Calculated properties

[r2SCAN+rVV10 shifted to the HSE06 gap] AsSeCl in P2₁/c: RI at 589 nm (vibration direction 5° from a) = 2.58, RI at 589 nm (close to the ab-plane normal) = 2.82, refractive index at 589 nm for light polarized along b = 2.99
[r2SCAN+rVV10 shifted to the HSE06 gap] NbLiKBr₆ in C2/c: principal index of refraction at λ = 589 nm with vibration direction 35° from c = 1.91, refractive index at 589 nm for light polarized along b = 1.93, RI at 589 nm (vibration direction 35° from a) = 1.94
[r2SCAN+rVV10 shifted to the HSE06 gap] TbNd₃K₄Se₈ in R-3m: real part of the refractive index at 589 nm with the electric field perpendicular to c = 2.52, refractive index along the c axis at 589 nm = 2.33
[r2SCAN+rVV10 shifted to the HSE06 gap] Pa₂AgRb₂Se₆ in C2/m: index of refraction at 589 nm for light polarized perpendicular to the ab-plane = 2.41, refractive index at 589 nm for light polarized along b = 2.41, refractive index na at 589 nm = 2.91